InGaScAl₃N₆ [Cm] was studied in PBEsol (remark: doubtful: the cell and its end members may not have kept one structure), where its energy of mixing from InGaAl4N6 and InGaSc4N6 in the Cm structure equals 19.29 meV/atom.